DFT results

Q: What does DFT-PBEsol give for In<sub>2</sub>AlPSb<sub>2</sub> [I-4m2, no. 119] (remark: doubtful: the gap is so narrow that the bands may be inverted)?
A: The mean electron mass is 0.02 m_e.

Task: estimate the DFT (r2SCAN) result for AuZn [Pm-3m, no. 221] (lattice fixed to that of CuZn) (remark: without LO-TO splitting).
Answer: top optical phonon 244 cm-1